SevenNet-l3i5 (machine-learned potential) run on VZrTi2N4 [C2/m] finished: cell volume per atom = 10 Å³ per atom
DFT (PBEsol) run on CaNb2O6 (calcium metaniobate) [R3, rhombohedral], lattice fixed to that of PbNb2O6 finished: electron effective mass = 2.79 m₀
HSE06@PBE run on CdZnSi2S6 [R3] finished: theoretical E_gap = 2.4 eV
DFT (PBEsol) run on HfGeSi4N8 [I-4], +1.5% uniaxial strain along [001], other dimensions held finished: avg. NN distance r_NN = 1.774 angstrom, distance from hafnium to the closest atom in its first coordination shell = 2.003 angstrom, first-shell Hf bond distance (max.) = 2.003 angstrom
MACE-MPA-0 (machine-learned potential) run on Ni8Ge3Si [P-6m2, hexagonal] finished: cell volume per atom = 12 Å³ per atom
DFT (PBEsol) run on 2H-aluminum phosphide finished: density ρ = 2.343 g/cm^3, avg. NN distance r_NN = 2.369 angstrom, a = 3.866 angstrom, c lattice constant = 6.346 angstrom, mean bond length between the P site and its 4 nearest neighbours = 2.372 angstrom [experiment: AlP (cubic, F-43m): density 2.4 g/cm³ (300 K)]
HSE06@PBE run on Pb3S2Se [P-3m1, trigonal], +1.5% uniaxial deformation along [11-20], cell otherwise fixed finished: theoretical direct gap E_g,dir = 0.638 eV
r²SCAN+D3(BJ) run on SnAg [P63/mmc, hexagonal] (remark: doubtful: it includes the strain energy of another functional's geometry) finished: structural energy difference relative to the P3m1 form = -86.21 meV/atom
DFT (PBE) run on Ag2YP2 [I4/mmm, tetragonal] (remark: without LO-TO splitting) finished: highest optical phonon frequency at Γ = 291 cm-1
MACE-MPA-0 (machine-learned potential) run on HfSi6C7 [R3m, rhombohedral] finished: cell volume per atom = 11 Å³ per atom
DFT (PBEsol) run on Co2MnWP2 [Pmn21, orthorhombic] finished: net magnetization = 0.5 μB per atom
PBE+U run on Sc3SiVO9 [P63, hexagonal] finished: a = 8.738 angstrom, c lattice constant = 4.739 angstrom
PBE0@PBE run on ZnHgCdS3 [P3m1, trigonal], biaxially strained by +2% in the (0001) plane, cell otherwise fixed finished: theoretical direct gap E_g,dir = 2.008 eV
PET-OMat-S (machine-learned potential) run on AlFe2Ta [Fm-3m, cubic], lattice fixed to that of CrFe2Al (remark: without LO-TO splitting) finished: highest optical phonon frequency at Γ = 414 cm-1
GW (G₀W₀@PBE) run on HfTiO4 [P-421m] finished: theoretical E_gap = 3.8 eV [experiment: HfTiO4 (orthorhombic, Pbcn): optical gap 3.42 eV (film, as deposited, indirect allowed transition, XPS Hf:Ti 0.48:0.52, optical absorption)]
DFT (PBEsol) run on γ-TaNO, (001) biaxial strain, ε = +2% finished: ΔE vs. the undeformed cell = 15.59 meV/atom, half-trace of the in-plane stress tensor (compression negative) = 9.265 GPa
DFT (PBE) run on AgNi [Cmmm, orthorhombic] finished: net magnetization = 0.2 μB per atom
DFT (PBEsol) run on AlScY2O6 [P4/mmm, tetragonal] (remark: doubtful) finished: directionally averaged hole effective mass (harmonic mean) = 0.702 m₀
MACE-MPA-0+D3(BJ) (machine-learned potential) run on NaKH2Te2 [Pm, monoclinic] (remark: doubtful: it relaxed to a cell whose proportions differ from the given one's by over 8%) finished: cell volume per atom = 26 Å³ per atom
DFT-LDA run on Ru4GeSi3 [R3, rhombohedral] finished: density ρ = 8.968 g/cm^3, avg. NN distance r_NN = 2.384 angstrom, a = 6.623 angstrom, c lattice constant = 8.205 angstrom, mean bond length between the Ru site and its 13 nearest neighbours = 2.689 angstrom
r2SCAN meta-GGA run on PtSi (platinum silicide) [F-43m, cubic], at a pressure of 12 GPa finished: theoretical E_gap = 0.0 eV [experiment: PtSi (phase not stated) at ambient pressure: band gap 0 eV (metallic, no gap)]
DFT (PBEsol) run on Ti2ZrN3 [I4/mmm, tetragonal], [100] axis strained uniaxially by -1.5% finished: theoretical E_gap = 0.0 eV
DFT (PBE) run on spinel Ni2ZnO4, spin-paired calculation finished: theoretical E_gap = 0.0 eV
r2SCAN meta-GGA run on BiSbSTe2 [R3m] finished: electron effective mass = 0.52 m₀